DFT (PBE) run on Al1 As2 Sc1 (P3m1), at the lattice parameters of GaAlAs₂ finished: ⟨dNN⟩ = 2.441 Å, average of the 4 shortest interatomic distances from the Sc site = 2.541 Å
DFT (PBE) run on CsCl-type cobalt aluminide, +2% biaxial strain parallel to (001), zero out-of-plane strain finished: ⟨dNN⟩ = 2.502 Å, min. Co–1NN distance = 2.502 Å, maximum first-shell bond length around cobalt = 2.502 Å
DFT (PBEsol) run on Al1 Ga1 In4 N6 (Cm), +2% strain along the [001] axis, no transverse cell relaxation finished: ⟨dNN⟩ = 2.045 Å, min. N–1NN distance = 1.933 Å, maximum first-shell bond length around nitrogen = 2.190 Å
DFT (PBE) run on Pb2SiGe3 (P3m1), on the lattice of Sn2SiGe3 finished: ⟨dNN⟩ = 2.565 Å, average of the 4 shortest interatomic distances from the Pb site = 2.656 Å
DFT (LDA) run on germanium selenide, freestanding sheet, biaxial strain ε∥ = +1.5% finished: ⟨dNN⟩ = 2.484 Å, thickness excluding van der Waals radii = 2.589 Å, min. Ge–1NN distance = 2.484 Å, maximum first-shell bond length around germanium = 2.653 Å
DFT (PBE) run on Mo3 N4 Ta3 (P4mm), shear strain of +6.75% between the [110] and [001] directions finished: ⟨dNN⟩ = 2.164 Å, min. Ta–1NN distance = 2.166 Å, maximum first-shell bond length around tantalum = 2.284 Å
DFT (PBE) run on Fe2 Mn1 Pt1 (Pmm2), +3% biaxial strain parallel to (100), zero out-of-plane strain finished: ⟨dNN⟩ = 2.604 Å, min. Fe–1NN distance = 2.538 Å, maximum first-shell bond length around iron = 3.143 Å
DFT (r2SCAN) run on C3 Mo1 Nb5 O3 (P3m1), at the lattice parameters of Nb₅MoC₃N₃ finished: ⟨dNN⟩ = 2.168 Å, average of the 6 shortest interatomic distances from the O site = 2.265 Å
DFT (PBEsol) run on As1 Cl1 Li6 O5 (F4̄3m), +2.25% biaxial strain parallel to (001), zero out-of-plane strain finished: ⟨dNN⟩ = 1.951 Å, min. Li–1NN distance = 1.970 Å, maximum first-shell bond length around lithium = 1.992 Å
DFT (PBEsol) run on PdF2 (P42/mnm), on the lattice of NiF2 finished: ⟨dNN⟩ = 1.926 Å, average of the 6 shortest interatomic distances from the Pd site = 1.999 Å
DFT (PBE) run on Co1 Mo1 (R3̄m), at the lattice parameters of MoRu finished: ⟨dNN⟩ = 2.758 Å, average of the 12 shortest interatomic distances from the Co site = 2.758 Å
DFT (PBEsol) run on HZO (Pc), -4.5% biaxial strain parallel to (001), zero out-of-plane strain finished: ⟨dNN⟩ = 2.007 Å, min. Hf–1NN distance = 1.974 Å, maximum first-shell bond length around hafnium = 2.146 Å
DFT (PBE) run on hexagonal WC (P-6m2), +1% biaxial strain in the (0001) plane, other dimensions held finished: ⟨dNN⟩ = 2.222 Å, min. W–1NN distance = 2.222 Å, maximum first-shell bond length around tungsten = 2.222 Å
DFT (PBEsol) run on Bi3SbSe6, sheet, +2% uniaxial strain in its plane, at right angles to a shortest lattice vector, other dimensions held finished: ⟨dNN⟩ = 2.851 Å, thickness excluding van der Waals radii = 6.889 Å, min. Se–1NN distance = 2.740 Å, maximum first-shell bond length around selenium = 3.094 Å
DFT (PBE) run on LiBiCl4, sheet, -0.75% biaxial strain in its plane finished: ⟨dNN⟩ = 2.677 Å, thickness excluding van der Waals radii = 3.141 Å, min. Cl–1NN distance = 2.625 Å, maximum first-shell bond length around chlorine = 2.772 Å
DFT (PBEsol) run on Ti2Sn2SSe7, sheet, on the lattice of Zr2Sn2SSe7 finished: ⟨dNN⟩ = 2.552 Å, thickness excluding van der Waals radii = 3.069 Å, average of the 6 shortest interatomic distances from the Ti site = 2.574 Å
DFT (PBEsol) run on CuCoAl (Pmmm), on the lattice of CuRhAl finished: ⟨dNN⟩ = 2.473 Å, average of the 10 shortest interatomic distances from the Co site = 2.552 Å
r2SCAN+D3(BJ) run on Hf2 Se4 Te2 Ti1 (P3m1), +2.4% biaxial strain parallel to (0001), zero out-of-plane strain finished: ⟨dNN⟩ = 2.692 Å, min. Ti–1NN distance = 2.572 Å, maximum first-shell bond length around titanium = 2.827 Å
DFT (LDA) run on CsCu4Se3 (P4/mmm), on the lattice of CsAu4Se3 finished: ⟨dNN⟩ = 2.631 Å, average of the 8 shortest interatomic distances from the Cu site = 2.712 Å
PBE+D3(BJ) run on Mo1 S2 Se2 W1 (P6̄m2), +1.5% biaxial strain parallel to (0001), zero out-of-plane strain finished: ⟨dNN⟩ = 2.478 Å, min. Mo–1NN distance = 2.524 Å, maximum first-shell bond length around molybdenum = 2.524 Å
PBE+D3(BJ) run on S5 Se3 W4 (P3m1), -3% biaxial strain parallel to (0001), zero out-of-plane strain finished: ⟨dNN⟩ = 2.423 Å, min. W–1NN distance = 2.390 Å, maximum first-shell bond length around tungsten = 2.514 Å
DFT (PBEsol) run on GaCl3, sheet, on the lattice of ScCl3 finished: ⟨dNN⟩ = 2.407 Å, thickness excluding van der Waals radii = 2.681 Å, average of the 6 shortest interatomic distances from the Ga site = 2.407 Å
DFT (LDA) run on Mn2FeCo (Pmmm), +1.5% biaxial strain in the (001) plane, other dimensions held finished: ⟨dNN⟩ = 2.404 Å, min. Fe–1NN distance = 2.404 Å, maximum first-shell bond length around iron = 2.797 Å
DFT (PBEsol) run on germanium telluride, freestanding sheet finished: ⟨dNN⟩ = 2.701 Å, thickness excluding van der Waals radii = 3.036 Å, length of lattice vector a = 4.176 Å, lattice parameter b = 4.245 Å, average of the 3 shortest interatomic distances from the Te site = 2.808 Å